First-principles data

formula, case, functional, bond order (Wiberg) of the Zn–O linkage to the departing fragment, q_IAO(central Zn) [e], charge of the departing O atom in the intrinsic atomic orbital basis [e]
"first intermediate in the aqueous cleavage of the Zn-O bond of Zn(OH)(H2O)2-OIn(OH)2(H2O) (a cluster model of an oxide of In, Ga, Zn or Sn, such as IGZO or ITO) by oxalic acid", "3 further explicit waters, etchant at 1 mol/L, a path on which the metal first binds the new group; at this point: with the bond whole and a new group other than water on the metal", ωB97M-V/SMD//B3LYP-D4, 0.16, 1.58, -1.01